Crystal, Theory, Remark, log₁₀ of the rate coefficient in cm³ molecule⁻¹ s⁻¹ at 100 °C in the high-pressure limit, log₁₀ of the rate coefficient in cm³ molecule⁻¹ s⁻¹ at 200 °C in the high-pressure limit, log₁₀ of the rate coefficient in cm³ molecule⁻¹ s⁻¹ at 300 °C in the high-pressure limit, log₁₀ of the rate coefficient in cm³ molecule⁻¹ s⁻¹ at 400 °C in the high-pressure limit
gas-phase formation of Ga(SiCl3)(CH3)2 and CH4 from Ga(CH3)3 and SiHCl3 by silylation, transition-state theory with Eckart tunneling on r²SCAN-D4//ωB97X-D3(BJ), not checked against measurements, -28.8, -25.9, -23.9, -22.5